DFT results

Q: What does r2SCAN give for CaSbO<sub>2</sub>I [Cmcm]?
A: The electron mass (along c) is 0.59 m_e, the electron mass (along b) is 0.67 m_e and the electron mass (along a) is 1.5 m_e.

Task: estimate the r2SCAN result for BaSi<sub>2</sub>TeO<sub>8</sub> [C2/m].
Answer: electron mass (along b) 0.60 m_e, electron mass (at 12° from [10−1]) 1.2 m_e and electron mass (at 11° from [101]) 1.7 m_e